With r2SCAN+SOC, we obtain for Ga3ZnCa [I-4m2] a density of states within about 0.2 eV of the Fermi level of 0.193 states/eV per atom.
With GGA-PBEsol, we obtain for Cs2TlGaCl6 [Fm-3m] a volume of 30.6 Å³/atom.
With GGA-PBEsol, we obtain for BaSnO3 [R-3c] (on the lattice of PbSnO3) a mean distance to the nearest neighbour of 2.195 Å and a mean distance from the Ba site to its 3 nearest neighbours of 2.831 Å.
Calculations on Cr3V2 [I4/mmm] (ε_biax = -1% in the (110) plane) with LDA yield a volume of 11.3 Å³/atom.
With r²SCAN, we obtain for InMg3Ni2Rh2 [Fmmm] (ε_biax = +1.5% in the (100) plane) a density of states within about 0.2 eV of the Fermi level of 0.231 states/eV per atom, an energy relative to the unstrained cell of 3.747 meV/atom and a mean in-plane stress, positive in tension of 2.786 GPa.
Calculations on BeHgZn2S4 [R3m] with DD-RSH-CAM+SOC yield a calculated smallest direct gap of 2.421 eV.
With r²SCAN, we obtain for Sr2Ca2SbBiO [I4mm] (uniaxially strained by +2% along [001]) a volume of 28.6 Å³/atom.
With GGA-PBEsol, we obtain for W5TaTi2 [C2/m] (ε_biax = +4.5% in the (001) plane) a density of states within about 0.2 eV of the Fermi level of 0.818 states/eV per atom, an energy relative to the unstrained cell of 59.33 meV/atom and a mean in-plane stress, positive in tension of 13.83 GPa.
Calculations on SrSe3 [P-421m] with WC yield a calculated smallest direct gap of 1.117 eV.
Calculations on ZnAg2Au [P4/mmm] with GGA-PBEsol yield a bulk modulus of 131 GPa.
Calculations on ZnHg2MgSe4 [R3m] (uniaxially strained by +1.6% along [0001]) with HISS+SOC yield a calculated band gap of 1.14 eV.
With r2SCAN+D3(BJ), we obtain for SnHf2S4Se2 [Cm] a highest zone-centre vibration of the computed cell of 322.1 cm⁻¹ and an energy of mixing from Sn3S4Se2 and Hf3S4Se2 in the Cm structure of 44.32 meV/atom.